When an O atom (of a hydroxyl; neighbours Zn at 2.04 Å (which has 4 O), Zn at 2.08 Å (4 O), Ga at 2.17 Å (3 O); H at 0.979 Å; 0.98 Å from the defect) at interstitial H (charge -1; as a hydroxyl; nearest metals Zn at 2.4 Å, Zn at 2.5 Å, Ga at 2.5 Å, Zn at 2.9 Å and Zn at 3.1 Å) in non-crystalline InGaZnO₄ formed by cooling at 270 kelvin per picosecond is calculated with HSE06 ΔSCF on r²SCAN geometries (remark: a learned potential made the glass; metals trap two of the electrons, and in HSE06 such forms are almost never as stable as charge +1; without the cell's charged background, about 0.2 eV higher per unit of positive charge), the O 1s chemical shift in binding energy, referenced to the average of all O sites in the defect-free film is 1.56 eV.
We ran r²SCAN ΔSCF on r²SCAN+rVV10 geometries on a C atom (bonded to 2 H, C and Al; one of 3 alike) of intact adsorbed AlEt3 on α-quartz SiO₂(0001) with a geminal silanol density of 9.7 nm⁻² (θ = 0.70 nm⁻²) (remark: its lab check passed, but had no case like this) and found that its C 1s XPS binding energy referred to the vacuum level of the surface before adsorption and calibrated to a single measured peak is 288.37 eV.